{"compound": "w-AlN", "system": "As_N defect, charge +1, spin 1/2, about C3v symmetry, nucleus: Al with 4 N at 1.90 to 1.91 Å, 3.13 Å from the atom with the most spin", "method": "HSE", "remark": "the isotropic part lacks core polarization", "a_iso(²⁷Al) [MHz]": 4.52, "²⁷Al anisotropic hyperfine constant b (A∥ = a + 2b) [MHz]": 0.21}
{"compound": "alpha-Al2O3", "system": "La_Al defect, charge +1, spin 1/2, about C1 symmetry, nucleus: Al with 6 O at 1.78 to 2.22 Å, 2.22 Å from the atom with the most spin", "method": "HSE", "remark": "the isotropic part lacks core polarization", "a_iso(²⁷Al) [MHz]": -20.8, "²⁷Al anisotropic hyperfine constant b (A∥ = a + 2b) [MHz]": 0.39}